- monoclinic ScSbSe₃ (space group Cm): HISS+SOC theoretical band gap 1.1 eV
- YPdBC (space group P4/nmm), (100) surface, 7.4 Å film: r2SCAN meta-GGA density of states within about 0.2 eV of the Fermi level 0.249 states/eV per atom
- Ca2Au3InAl4 (space group P-4m2): r2SCAN meta-GGA lattice constant a 4.364 Å, lattice constant c 10.90 Å
- tetragonal Mo₅VNb₂ (space group I4/mmm): HSE06 hybrid DFT bulk modulus 250 GPa
- Ti3Ni3GeSi2 (space group P-62m), (10-10) surface, 21.0 Å film: DFT (PBEsol) density of states within about 0.2 eV of the Fermi level 0.710 states/eV per atom
- monoclinic ScKTeS (space group C2/m): MACE-MPA-0 (machine-learned potential) energy of formation -1.5 eV per atom
- Fe3Co2Ni (space group P3m1): MEAM (force field) (remark: not the ground state) bulk modulus 197 GPa
- tetragonal IrThSi₃ (space group I4mm), point defect Ga_{Si} (5-fold site), -2% biaxial strain in the (001) plane (indexed on the ordered cell), 16.7% Ga doping: DFT (PBEsol) lattice constant a 4.152 Å, lattice constant c 9.965 Å, mean distance from the doped site to its 5 nearest neighbours 2.555 Å, change in volume per atom 1.281 %
- cubic Pb₃CdS₄ (space group Pm3̄m): DFT-LDA theoretical band gap 0.0 eV
- monoclinic Cu₂Mg₂Ca (space group C2/m): DFT (PBEsol) (remark: without LO-TO splitting) top optical phonon 253 cm⁻¹
- Ag3AsO4 (space group P-43n), Ta substituting for As, 1 in 4: r²SCAN+SOC (remark: doubtful: the average over energy may be far from the value at the Fermi level itself, and can even change the other way) density of states within about 0.4 eV of the Fermi level 0.181 states/eV per atom
- orthorhombic Ga₂Co (space group Cmcm): HISS theoretical band gap 0.0 eV